Calculated properties

La$_{2}$O$_{3}$(0001) (hexagonal, hydroxylated, 10.0 OH/nm²), surface O atom (bonded to H and 2 La, and to Zr of the adsorbate; donating an H bond to O; 0.1 Å above the adsorbate-free surface's top heavy atom) beside the adsorbed product of the step O-H* + Zr(NEtMe)4 → O-Zr(NEtMe)3* + HNEtMe, areal coverage of 0.83 per square nanometer / PBEsol ΔSCF on r²SCAN+rVV10 geometries (remark: its lab check passed, but had no case like this; one of several forms of this termination; the surface is metastable, as it has a lower form; the substrate's O line converged slowly; the product may have lower forms; a little less sure, as it converged slowly) / O 1s CLS relative to the substrate component 2.28 eV
SiO2 on Si0.75Ge0.25(001) strained to Si, O atom (bonded to 2 Si at 1.63 to 1.66 Å with an angle of 130°; 3.4 Å from the defect's centre; 0.8 Å into the amorphous SiO2 from the interface) at a Si dangling bond (backed by three Si) (charge 0; spin moment 1 μB; 0.8 Å into the Si0.75Ge0.25 from the interface) in a stack / r²SCAN ΔSCF on HSE06 geometries (remark: atoms' shifts narrowly missed their lab check; one small model of the interface; the alloy is an ordered stand-in; the mean of any spin-split line) / ΔBE(O 1s) vs. the interior mean of defect-free amorphous SiO$_{2}$ -1.15 eV